Calculated properties

* monoclinic V₅Te₈ [C2/m, No. 12]: r2SCAN computed E_gap 0.00 eV